Calculated properties

Q: What does RPBE ΔSCF on r²SCAN+rVV10 geometries give for a surface Ta atom (bonded to 10 Ta, and to 2 C and Mo of the adsorbate; level with the adsorbate-free surface's top heavy atom) beside the adsorbed product of the step Mo(CO)6 → Mo(CO)5* + CO* on bare Ta(110) (coverage 0.81 per nm²) (remark: its lab check passed, but had no case like this; the product may have lower forms)?
A: The core-level Ta 4f7/2 binding energy (from the Fermi level, calibrated to one measured line) is 22.04 eV and the core-level Ta 4f7/2 binding-energy shift (relative to the substrate's own line) is 0.48 eV.

Q: What does PBEsol ΔSCF on r²SCAN+rVV10 geometries give for a surface Ta atom (bonded to 3 N, and to Cl and Mo of the adsorbate; 0.1 Å above the adsorbate-free surface's top heavy atom) beside reacted MoCl5 (split into Cl2Mo (on Ta) and 3 × Cl (on Ta)) on bare θ-TaN(0001), ending in Ta (adsorbed at a surface density of 1.12 × 10¹⁴ per cm²) (remark: its lab check passed, but had no case like this; the surface is metastable, as it has a lower form; its calibration, in a metal, may not carry over; other products may be lower)?
A: The core-level Ta 4f7/2 binding energy (from the Fermi level, calibrated to one measured line) is 22.80 eV.